Calculated properties

scheelite-type scandium vanadate (I41/a, no. 88), Sc on the vanadium site by r²SCAN, against HSE06's band edges → defect's donor level, below the conduction-band bottom 3.10 eV, defect's acceptor level, above the valence-band top 1.37 eV, defect's deepest level, from the nearer band edge 1.37 eV
calciotantite (CaO11Ta4), vanadium substituting for Ta by r²SCAN, against HSE06's band edges → defect's donor level, below the conduction-band bottom 3.79 eV, defect's acceptor level, above the valence-band top 2.70 eV, defect's deepest level, from the nearer band edge 2.41 eV
PrTeI (Pmmn), interstitial Li by r²SCAN+rVV10, against HSE06's band edges (remark: 4f levels left out) → defect's donor level, below the conduction-band bottom 0.06 eV, defect's deepest level, from the nearer band edge 0.06 eV
Gd2S3-type yttria, interstitial C by r²SCAN, against HSE06's band edges → defect's donor level, below the conduction-band bottom 0.81 eV, defect's deepest level, from the nearer band edge 1.49 eV
protoenstatite (magnesium metasilicate), Mg self-interstitial by r²SCAN, against HSE06's band edges → defect's donor level, below the conduction-band bottom 1.63 eV, defect's deepest level, from the nearer band edge 1.63 eV
ordered Cd0.5Zn0.5S (P-4m2, no. 115), Li substituting for Zn by r²SCAN, against HSE06's band edges → defect's donor level, below the conduction-band bottom 2.28 eV, defect's deepest level, from the nearer band edge 0.26 eV, defect's acceptor level, above the valence-band top 0.26 eV
Ba5Sc6O14 (Cmc21), Ca on Sc's site by r²SCAN, against HSE06's band edges → defect's donor level, below the conduction-band bottom 3.53 eV, defect's acceptor level, above the valence-band top 1.53 eV, defect's deepest level, from the nearer band edge 1.53 eV
t-lanthanum vanadate, Mn substituting for vanadium by r²SCAN, against HSE06's band edges → defect's donor level, below the conduction-band bottom 2.91 eV, defect's acceptor level, above the valence-band top 3.42 eV, defect's deepest level, from the nearer band edge 1.67 eV, peak of the defect's emission 2.05 eV, defect's classical barrier to capture 1.23 eV
wurtzite-stannite CdCu2Se4Si, interstitial Mg by r²SCAN, against HSE06's band edges → defect's donor level, below the conduction-band bottom 0.01 eV, defect's deepest level, from the nearer band edge 0.16 eV
SSeSi (P21/c, no. 14), Sb substituting for Se by r²SCAN+rVV10, against HSE06's band edges → defect's donor level, below the conduction-band bottom 2.41 eV, defect's acceptor level, above the valence-band top 2.41 eV, defect's deepest level, from the nearer band edge 1.29 eV
aluminum tantalate (AlTaO4) (Pbcn, no. 60), Ga substituting for Al by r²SCAN, against HSE06's band edges → defect's donor level, below the conduction-band bottom 4.28 eV, defect's deepest level, from the nearer band edge 0.68 eV
Cu2HgSSe3Sn (Cm, no. 8), interstitial Be by a hydrogen-like model (on r²SCAN's band mass) (remark: a hydrogen-like estimate) → defect's donor level, below the conduction-band bottom 0.01 eV, defect's deepest level, from the nearer band edge 0.02 eV
As2Bi4Se3 (P-3m1, no. 164), interstitial Cu by a hydrogen-like model (on r²SCAN+rVV10's band mass) (remark: a hydrogen-like estimate) → defect's donor level, below the conduction-band bottom 0.00 eV, defect's deepest level, from the nearer band edge 0.00 eV
Ag3Cu3P2S8 (P1, no. 1), vanadium substituting for Ag by r²SCAN, against HSE06's band edges → defect's donor level, below the conduction-band bottom 0.92 eV, defect's acceptor level, above the valence-band top 1.83 eV, defect's deepest level, from the nearer band edge 0.92 eV
rhombohedral BiAlO3 (R3c), interstitial Bi by r²SCAN, against HSE06's band edges → defect's donor level, below the conduction-band bottom 0.28 eV, defect's acceptor level, above the valence-band top 3.86 eV, defect's deepest level, from the nearer band edge 1.49 eV
O9Ta2Zn4 (P-3c1, no. 165), Ti substituting for Zn by r²SCAN, against HSE06's band edges → defect's donor level, below the conduction-band bottom 0.49 eV, depth of Ti's deepest level 1.37 eV, defect's acceptor level, above the valence-band top 4.75 eV